compound & system & theory & remark & result \\
\hline
clean m-ZrO₂(1̄11) & Si atom (in SiH3; bonded to 3 H, and to O of the surface) of reacted SiH3Cl (split into SiH3 (on O) and Cl (on Zr)), adsorbate coverage of 0.75 per nm² & HSE06 ΔSCF on r²SCAN+rVV10 geometries & not checked against measurements; other products may be lower & Si 2p3/2 binding energy shift relative to Si bonded to 3 H and Cl in gas-phase SiH₃Cl -1.63 eV \\
hydroxylated monoclinic HfO2(-111), with 2.3 terminal OH, 2.3 bridging OH and 2.3 H2O per nm² & Si atom (in C4H13N2Si; bonded to H and 2 N, and to O of the surface) of the adsorbed product of the step O-H* + SiH(NMe2)3 → O-SiH(NMe2)2* + HNMe2, coverage 0.76 per nm² & HSE06 ΔSCF on r²SCAN+rVV10 geometries & not checked against measurements; the product may have lower forms & Si 2p3/2 core-electron binding-energy shift relative to Si with H and 3 N neighbours in gas-phase SiH(NMe2)3 -0.17 eV \\